Computed values

Co(tmeda)Cl2* + AlCl2* → Co(tmeda)Cl* + AlCl3* on the Al/Co-terminated CoAl(110) surface, tmeda: tetramethylethylenediamine | optB88-vdW//rev-vdW-DF2 (remark: this method puts whole depositions too far uphill) | reaction energy at infinite separation of the adsorbed species -0.63 eV
loss of one Cl atom from adsorbed SiClOH to the surface, forming SiOH* and Cl*, on Si-terminated WSi2(112) in the tetragonal phase | rev-vdW-DF2 (remark: not checked against measurements) | reaction energy at infinite separation of the adsorbed species -0.17 eV
the reaction AlH2(N(CH3)2)* → AlH(N(CH3)2)* + H* on Al-terminated Al3Ti(110) | rev-vdW-DF2 (remark: this method puts whole depositions too far uphill) | reaction energy at infinite separation of the adsorbed species 0.04 eV
Si(111) whose top-layer Si atoms each carry one Cl, etch step (*Si)2SiCl2 + H(g) → (*Si)SiHCl2 + *Si• (H• breaking the Si-Si back bond; once the site has reacted with 1 Cl2), 1.15 nm² cell | rev-vdW-DF2//r²SCAN+rVV10 (remark: not checked against measurements; an adsorbed atom starts beneath the surface; includes the strain of a crowded layer; other bonds change too) | ΔE_rxn (separated reactants → product) -2.35 eV